First-principles data

Calculations on neutral aqueous hydrolysis of Ga(OH)2(H2O)–PH2 (a cluster mimicking GaP) at the Ga–P bond (1 extra explicit H2O, pure water, hydrolysis) with ωB97M-V/C-PCM//B3LYP-D4 (remark: this method missed its lab check; in ωB97M-V/SMD it lies below a neighboring minimum, so is no barrier from that side; includes the metal's uptake of water; the metal may hold too few waters) yield a Gibbs energy at 25 °C of the second transition state, where the gallium–phosphorus bond breaks, referenced to infinitely separated reactants of 3.3 kJ/mol.

Calculations on the aqueous-phase reaction of HF with Si(SiH3)(OH)2-SiH3 (Si cluster model) that breaks the Si-Si bond (6 extra explicit H2O, [etchant] = 1 M, associative pathway) with LC-ωPBE-D3(BJ)/SMD//B3LYP-D4 (remark: this method missed its lab check; no saddle was found, so a constrained structure stands in for it) yield a free energy of the second transition state (Si–Si bond breaking) with respect to the isolated reactants at 25 °C of 88.5 kJ/mol.

With LC-ωPBE-D3(BJ)/SMD//B3LYP-D4, we obtain for aqueous-phase Hf–O bond breaking by HF in the Hf(OH)3-OZr(OH)3 cluster modelling doped or mixed-composition HfO2 (plus 3 explicit H2O, etchant conc. 1 M, route beginning with attachment of the incoming group to the metal) (remark: this method missed its lab check; includes the metal's uptake of water; the metal may hold too few waters; forms with a further bridge, which can be much lower, were left out) a Gibbs energy at 25 °C of the second transition state, where the hafnium–oxygen bond breaks, referenced to infinitely separated reactants of -83.8 kJ/mol and a Gibbs energy ΔG of the post-reactive complex relative to the reactants at infinite separation (25 °C) of -102.8 kJ/mol.

Calculations on the H3PO4-aided aqueous reaction of water with the SiGe model cluster SiH2(OH)-GeH3 that breaks the Si–Ge bond (1 M etchant, +3 explicit H2O, direct reaction, no adduct formed) with PBE0-D3(BJ)/SMD//B3LYP-D4 (remark: this method missed its lab check; in ωB97M-V/SMD it lies below a neighboring minimum, so is no barrier from that side) yield a Gibbs free energy of the second transition state (H transfer) relative to the separated reactants at 25 °C of 61.8 kJ/mol.